Calculations on diffusion of the interstitial H along the Σ3 (111)[1-10] symmetric tilt grain boundary in fluorite NiSi2 with PBEsol (remark: not checked against measurements) yield a segregation energy from the same defect in bulk NiSi2 (negative if bound) of -1.36 eV.